Calculated properties

When the gas-phase protolysis Sc(acac)3 + CH3OH → Sc(CH3O)(acac)2 + Hacac (Hacac: acetylacetone (enol), acac: acetylacetonate) is calculated with collision-limit rate theory on ωB97M-V//ωB97X-D3(BJ) (remark: this method missed its lab check on rates; no saddle was found, and the real rate may be far lower), the log10 P_rxn per collision (upper limit, 100 °C, high-P limit) is -9.1, the log10 P_rxn per collision (upper limit, 200 °C, high-P limit) is -6.9, the log10 P_rxn per collision (upper limit, 300 °C, high-P limit) is -5.5 and the log10 P_rxn per collision (upper limit, 400 °C, high-P limit) is -4.5. When an O atom (bonded to 2 In and 1 Zn; to 2 In and 2 Zn without the defect; 3.56 Å from the defect) at interstitial H (charge +1; as a hydroxyl; nearest metals In at 2.6 Å, In at 2.6 Å, In at 2.6 Å, In at 2.8 Å and In at 3.4 Å) in amorphous ternary oxide containing indium and zinc in a mole ratio of 5 to 1 is calculated with DFT-r2SCAN (remark: such values missed their lab check; a learned potential made the glass; the sign means little, as η is near 1), the ¹⁷O NMR quadrupolar coupling parameter C_Q is -1.19 MHz and the quadrupole asymmetry parameter η is 0.96.